DFT results

Q: What does DD-RSH-CAM give for a Sc dopant on an Al site in ordered Ga₀.₂₅Al₀.₇₅P [P4̄3m, No. 215] (chemically ordered alloy)?
A: The distance from the Sc atom to its nearest neighbour, P (charge 0) is 2.52 Å and the displacement of the Sc atom from the lattice site (charge 0) is 0.01 Å.